Computed values

clean (0001) facet of α-phase Al₂O₃, ordered monolayer of the phosphonic acid C18H39O3P (R-PO(OH)2 → RPO3H* + H*, R = octadecyl, H* on a surface anion), molecules packed at 2.56 per nm², 1 to a cell
functional: BEEF-vdW on rev-vdW-DF2 geometries
remark: not checked against measurements; protons moved, so the layer isn't quite the equation's product; includes a rearrangement of the surface
reaction energy per molecule (from the uncoated surface and the gas, negative if favourable): -5.15 eV

bare W(110), ordered monolayer of the thiol C6H5F9S (R-SH → RS* + ½ H2, R = 1H,1H,2H,2H-perfluorohexyl), 3.54 molecules per nm², 1 per cell
functional: BEEF-vdW on rev-vdW-DF2 geometries
remark: not checked against measurements
reaction energy per molecule (from the uncoated surface and the gas, negative if favourable): -2.48 eV
work function of the uncoated surface: 5.06 eV

pristine (001) facet of monoclinic-phase HfO₂, ordered monolayer of the amine C10H6F17N (R-NH2 → RNH2*, R = 1H,1H,2H,2H-perfluorodecyl), molecules packed at 1.9 per nm², 1 to a cell
functional: rev-vdW-DF2
remark: not checked against measurements
reaction energy per molecule (from the uncoated surface and the gas, negative if favourable): -2.17 eV
reaction energy per area (from the uncoated surface and the gas, negative if favourable): -4.1 eV/nm²

bare Cu(111), ordered monolayer of the alkyne C20H38 (R-C≡CH → RCC* + ½ H2, R = octadecyl), 4.55 molecules per nm², 1 per cell
functional: r2SCAN+rVV10 on rev-vdW-DF2 geometries
remark: not checked against measurements
reaction energy per molecule (from the uncoated surface and the gas, negative if favourable): -2.41 eV
work function of the uncoated surface: 4.96 eV

pristine (110) facet of Mo, ordered monolayer of the carboxylic acid C13H10O2 (R-COOH → RCOO* + ½ H2, R = biphenyl-4-yl), molecules packed at 3.58 per nm², 1 to a cell
functional: r2SCAN+rVV10 on rev-vdW-DF2 geometries
remark: not checked against measurements; a carboxylate has bent over, and binds through its carbon too
reaction energy per molecule (from the uncoated surface and the gas, negative if favourable): -3.10 eV

pristine (0001) facet of Ru, ordered monolayer of the thiol C2H6S (R-SH → RS* + ½ H2, R = ethyl), molecules packed at 4.54 per nm², 2 to a cell
functional: optB88-vdW on rev-vdW-DF2 geometries
remark: not checked against measurements
reaction energy per molecule (from the uncoated surface and the gas, negative if favourable): -2.22 eV

pristine (0001) facet of Co, ordered monolayer of the phosphonic acid C2H7O3P (R-PO(OH)2 → RPO3H* + ½ H2, R = ethyl), molecules packed at 4.76 per nm², 1 to a cell
functional: rev-vdW-DF2
remark: not checked against measurements
reaction energy per molecule (from the uncoated surface and the gas, negative if favourable): -1.83 eV
reaction energy per area (from the uncoated surface and the gas, negative if favourable): -8.7 eV/nm²
work function of the uncoated surface: 5.23 eV